r2SCAN meta-GGA gives an ordered alloy with As substituting for 1 of 16 Cu atoms in Cu [No. 225] (neutral Cu15As cell, space group Im-3m) (remark: good to about 1 Å³) a volume change per As atom (from the pure host) of 4.8 Å³.